First-principles data

We ran RPA@PBEsol//r²SCAN+rVV10 on InMe3 adsorbed on bare anatase TiO2(101) (0.86 intact molecules per nm²) (remark: not checked against measurements) and found that its adsorbate binding energy Eb (more negative = stronger binding) is -0.91 eV.